Computed values

r2SCAN+rVV10 predicts that the reaction [C4H9S]* + HfCl4 → Cl* + [C4H9S]HfCl3* at a full inhibitor layer of butanethiol (bound by BuSH + OH* → C4H9S* + H2O; 3.8 per nm²) on ($\bar{1}$11) facet of monoclinic HfO$_{2}$ bearing 2.3 terminal and 2.3 bridging hydroxyl (OH) groups per square nanometer (1.31 nm² cell) (remark: not checked against measurements; in the adsorbed product the ligand only bridges to the surface) has a final-state energy with products adsorbed, relative to reactants at infinite separation of -1.74 eV.